{"formula": "AlGa2N2As", "sg": "I-4m2", "xc": "MACE-MPA-0 (machine-learned potential)", "remark": "doubtful: it relaxed to a cell whose proportions differ from the given one's by over 8%", "wavenumber of the lowest-lying optical phonon at the Brillouin zone centre (negative if imaginary) [1/cm]": 84.40}